Calculated properties

AgAlHfSe4 in I-4 was studied in HSE06, where its electron band mass equals 0.68 m_0.
Ba2Sr2SnGeS8 in Pm was studied in r²SCAN (remark: doubtful: two programs disagree under PBEsol), where its electron band mass equals 0.64 m_0.